First-principles data

GGA-PBEsol predicts that Pb3Sn3Se2Te4 (C2/m) (-3% biaxial strain in the (010) plane) (remark: doubtful: differences from other cells or methods may come from unequal k-meshes, smearings or other settings) has a wavenumber of the lowest-lying optical phonon at the Brillouin zone centre (negative if imaginary) of 15.07 cm-1.
PET-OMAD-S (machine-learned potential) gives AlSc2Ga2N5 (R-3m) a bulk modulus B of 219 GPa.
DFT-LDA gives MgYAl (P63/mmc) a formation enthalpy of -0.3 eV per atom.
GAM predicts that tetragonal K2CsOBr (No. 123) (remark: doubtful: the gap is so narrow that the bands may be inverted) has an electron band mass of 0.31 m0.